## RbLa2Ti2NbO10 (space group P4mm)
r2SCAN shifted to the HSE06 gap results
RI (long-wavelength limit): 2.07
high-frequency relative permittivity: 4.29
refractive index n (λ = 589 nm): 2.12
Δn(λ → ∞): 0.057
refractive-index anisotropy at 589 nm: 0.054
Vd: 28

## LaHfBi3 (space group Pbcm)
r2SCAN+rVV10 results
resistivity × MFP, worst axis: 211 ×10⁻¹⁶ Ω m²

## CsRbSbF5 (space group Cmcm)
r2SCAN results
electron effective mass along c: 1.0 mₑ
electron effective mass along a: 1.1 mₑ
me*[010]: 2.4 mₑ

## Ba2RhAs (space group P2_1/m)
r2SCAN+rVV10 results
K/μ: 4.08
longitudinal speed of sound: 2.99 km s⁻¹
transverse sound velocity: 1.28 km s⁻¹
mean sound speed: 1.45 km s⁻¹
ΘD: 140 K
minimum lattice thermal conductivity: 0.32 W/(m K)